Computed values

Task: estimate the WC result for Ti$_{2}$Hf$_{2}$N$_{4}$SO [Amm2, no. 38] (remark: doubtful: it includes the strain energy of another functional's geometry).
Answer: formation energy referenced to the I4mm phases of HfTiN$_{2}$O and HfTiN$_{2}$S 62.90 meV/atom